monoclinic TaTiC2 (P2/m) by MACE-MPA-0 (machine-learned potential) → formation enthalpy -0.83 eV/atom
CrNb2N3 (I4/mmm) by GGA-PBE (remark: not the ground state) → calculated density 7.537 g/cm³, average nearest-neighbour interatomic distance 2.110 angstrom, lattice parameter a 3.071 angstrom, c lattice constant 13.07 angstrom, mean distance between the chromium site and the 6 closest atoms 2.129 angstrom